First-principles data

At the ωB97M-V/SMD//B3LYP-D4 with 12 explicit outer waters level, aqueous [Mn(C5H7O2)(OH)(H2O)3] (octahedral, sextet, ligand bound by 2 carbonyl O; ligand, in any protonation state: acetylacetonate) shows a total IAO charge of the explicit outer hydration shell of -0.11 e.